DFT results

r2SCAN+rVV10 gives initially bare Si(100), with buckled dimers (p(2×2)), after adsorbing 1.7 H per nm² (1.18 nm² cell) (remark: this method missed its lab check on level shifts) a change in vacuum level on surface modification, aligned to the potential in the slab interior of -0.10 eV. HSE06//r2SCAN+rVV10 predicts that HfO₂ (amorphous, initially bare) after HBr adsorption to a surface coverage of 10.0 per square nanometer (1.20 nm² cell) (remark: a rebuilt layer, which a real surface needn't reach; one patch of a glass that a learned potential made) has a change in vacuum level on surface modification, aligned to the potential in the slab interior of 0.94 eV. HSE06//r2SCAN+rVV10 predicts that hydroxylated α-Al₂O₃(0001) with 15.3 bridge-bonded OH per nm², after HF adsorption of 0.7 per nm² (1.37 nm² cell) (remark: a rebuilt layer, which a real surface needn't reach) has a change in vacuum level on surface modification, aligned to the potential in the slab interior of 0.09 eV. HSE06//r2SCAN+rVV10 gives initially bare α-quartz SiO2(0001), closed by siloxane bridges, after adsorbing 0.7 HCl per nm² (1.44 nm² cell) (remark: a rebuilt layer, which a real surface needn't reach) a change in vacuum level on surface modification, aligned to the potential in the slab interior of -0.13 eV. rev-vdW-DF2//r2SCAN+rVV10 gives AlN(10-10), with one NH2 on each top Al and one H on each top N, after replacing 2.2 NH2 per nm² by F (0.93 nm² cell) a change in vacuum level on surface modification, aligned to the potential in the slab interior of 0.58 eV. HSE06//r2SCAN+rVV10 gives the fluorinated (111) facet of bixbyite-structured In₂O₃ carrying 3.4 bridging fluorine atoms per square nanometer, after taking up 4.5 HF per square nanometer (1.78 nm² cell) (remark: a rebuilt layer, which a real surface needn't reach) a change in vacuum level on surface modification, aligned to the potential in the slab interior of 0.55 eV. r2SCAN+rVV10 gives the hydroxylated (010) face of beta-Ga₂O₃, originally bearing 5.8 terminal and 5.8 bridging OH per square nanometer, of which 8.7 per square nanometer are replaced by chlorine (1.37 nm² cell) (remark: a rebuilt layer, which a real surface needn't reach) a change in vacuum level on surface modification, aligned to the potential in the slab interior of 1.68 eV. RPBE//r2SCAN+rVV10 gives NH₂/NH-terminated a-Si₃N₄ after NH₂ → F exchange at 3.4 sites/nm² (rearranged structure) (1.16 nm² cell) (remark: one patch of a glass that a learned potential made) a change in vacuum level on surface modification, aligned to the potential in the slab interior of 1.30 eV.